DFT results

With DFT (PBEsol), we obtain for monoclinic Sn7S5Se2 (space group C2/m) a calculated band gap Eg of 0.0 eV.
Calculations on monoclinic FeTlSe2 (space group C2/m) (uniaxially strained by -2% along [010]) with vdW-DF (remark: not the ground state; doubtful) yield a calculated band gap Eg of 0.0 eV. As measured, unstrained FeTlSe2 (C2/m) has a band gap of 0.68 eV (electrical conductivity vs temperature).
With MVS, we obtain for RuPt2Ni2Ga5 (space group P4mm) (at 2 GPa) a calculated band gap Eg of 0.0 eV.
Calculations on Mg2HfGeO6 (space group R3) with MN12-SX yield a calculated band gap Eg of 5.9 eV.